Simulation summary

## palmierite-type barium phosphate
r²SCAN results
1D u_rms(Ba) at 0 K: 0.038 Å
1D u_rms(P) at 0 K: 0.042 Å
1D u_rms(O) at 0 K: 0.062 Å